DFT results

## Sc5Au2 in Ibam, no. 72
r²SCAN results
net spin moment (with spin-orbit coupling): 1.04 μB per formula unit

## RaGdAgS3 in C2/m, no. 12
HSE06 results
calculated least direct gap: 2.05 eV

## Na2CrV2Se6 in C2/m, no. 12
r²SCAN results
mean Bader charge (Na): 0.86 e
mean Bader charge (Cr): 1.24 e
mean Bader charge (V): 1.43 e
mean Bader charge (Se): -0.97 e

## ScZrCo in Cmc21, no. 36
r²SCAN results
mean Bader charge (Sc): 1.34 e
mean Bader charge (Zr): 0.68 e
mean Bader charge (Co): -2.02 e

## Rb2TcCl4F2 in C2/m, no. 12
r²SCAN+rVV10 results
nearest neighbours (Tc–F): 1.94 Å
nearest neighbours (Tc–Cl): 2.36 Å
nearest neighbours (Rb–F): 2.80 Å

## C19H16N4S in P-1, no. 2
r²SCAN+rVV10 shifted to the HSE06 gap results
refractive index at 589 nm (at 38° from a): 1.65
refractive index at 589 nm (at 31° from b): 2.24
refractive index at 589 nm (at 53° from c): 3.40

## Rb3Cu2PdF9 in P-3m1, no. 164
r²SCAN results
nearest neighbours (Cu–F): 2.03 Å
nearest neighbours (Pd–F): 2.15 Å
nearest neighbours (Rb–F): 2.91 Å

## Sc6Ni5Ga in Cmmm
r²SCAN results
reflectance (450 nm): 40 %
reflectance (550 nm): 34 %
reflectance (633 nm): 34 %
reflectance (650 nm): 35 %